Crystal, Space group, System, Theory, Remark, Surface energy per unit area [J m-2]
ZrRhAs, #62, "(010) surface, 3.9 Å thick film", MS-B86bl, doubtful: it includes the strain energy of another functional's geometry, 1.79